| Crystal | Space group | Theory | Result |
|---|---|---|---|
| AlCoCuNi | F-43m | r2SCAN | net moment 0.00 μB per atom |
| C6H6CoNO3P | P-1 | r²SCAN+rVV10 | electrons per atom (filled shells, N 2p) 3.2; band centre from the valence band top (filled shells, N 2p) -5.39 eV; electrons per atom (filled shells, H 1s) 0.6; band centre from the valence band top (filled shells, H 1s) -6.59 eV; electrons per atom (filled shells, Co 3d) 7.2; band centre from the valence band top (filled shells, Co 3d) -1.98 eV |